DFT results

Task: estimate the r²SCAN+rVV10 result for O3 on fluorinated bixbyite Y2O3(111) (3.1 bridging F/nm²) (coverage 0.52 per nm², intact) (remark: the gap nearly closes, so it's sensitive to the cell and method).
Answer: d_min(O_ads-Y_surf) 2.53 Å and largest change in O-O bond length on adsorption 0.057 Å